Calculated properties

compound  functional  remark  ΔΦ at 1/4 ML [eV]
adsorbed oxygen on a single-layer V skin on Re(0001)  HSE06 (VASP)  may be unconverged  -0.01
O adsorbed on monolayer Ni on Cu/Ru(0001) under -4.9% strain  r2SCAN (our DFT code)  may be unconverged  0.74
O on W(110)  the mean of r2SCAN and BEEF-vdW  may be unconverged  -0.03